Simulation summary

Compound	System	Theory	Remark	Result
(101)-oriented alpha-cristobalite SiO$_{2}$ with 4.9 Q3 Si-OH surface sites per nm²	band of the Hf-O stretch of OH bonded to Hf (mixed with the bend of OH bonded to Hf; the 2nd highest in wavenumber of 3 such; one mode per cell) at the reacting site before the step Hf-O-H* + ZrCl4 → Hf-O-ZrCl3* + HCl (earlier: HfCl4 binds at O-H and loses Cl as HCl, then H2O replaces the grafted group's Cl with OH, releasing HCl (three times)), 1.6 nm² cell	DFT-PBEsol	not checked against measurements; less sure, as it couples to atoms that were held	IR band intensity per simulation cell (electric field along the surface normal) 1.4 km/mol
(110)-oriented Si with H surface termination	band of the bend of GeH bonded to Ge and two Si (4 modes per cell) at the reacting site before the step H* + H* → H2(g) (at two bonded surface atoms (Ge-H and Ge-H)), 1.3 nm² cell	DFT-PBEsol	not checked against measurements; rough, from few k-points	infrared intensity per cell, sum of the two in-plane polarizations 1000 km/mol